Computed values

1. ZrSi2O6 (C222), under uniaxial strain of +2% in the [100] direction, other dimensions fixed: PET-OMAD-S (machine-learned potential) strain energy Es 2.808 meV per atom, σ (uniaxial, tension positive) 2.639 GPa
2. ordered NiGe0.125Si0.875 (Cm), biaxial ε∥ = +0.8%, (001) plane: GGA-PBEsol (remark: doubtful) strain energy Es 1.292 meV per atom